r2SCAN+U run on CaNi3C4O12 (R32, No. 155) (remark: the magnetic order is undecided) finished: largest site-resolved magnetic moment = 1.72 μ_B, net magnetization = 0.12 T, energetic preference for ferromagnetism over the lowest-lying alternative ordering = -1 meV per magnetic atom